First-principles data

When BaAg3 [R-3m] is calculated with r²SCAN, the ε′(633 nm) is -7.2 and the ε″(633 nm) is 7.3. When IrRhNiHf [Pmmm, #47] is calculated with r²SCAN, the ε′(633 nm) is 9.3 and the ε″(633 nm) is 17.